Simulation summary

[BEEF-vdW] TaNb2C2 [No. 166]: calculated VBM–CBM gap = 0.00 eV
[HSE06 hybrid DFT] Pb2Sn2S3Se [No. 166], -3% uniaxial deformation along [0001]: calculated VBM–CBM gap = 0.00 eV
[r2SCAN meta-GGA] Sr2CaMg3 [No. 123]: calculated VBM–CBM gap = 0.00 eV
[OFR2] Hf8CN [Fm-3m]: calculated VBM–CBM gap = 0.00 eV
[HISS] LuSbSe [No. 139]: calculated VBM–CBM gap = 0.00 eV
[HSE06 hybrid DFT] LuPtGe3 [No. 107], using the LaPtGe3 cell parameters: calculated VBM–CBM gap = 0.00 eV
[rSCAN] Al2BAs3 [No. 119], at a pressure of 4 GPa: calculated VBM–CBM gap = 1.05 eV
[evGW0@r2SCAN] Mg2Sc3AlO8 [No. 166]: calculated VBM–CBM gap = 7.05 eV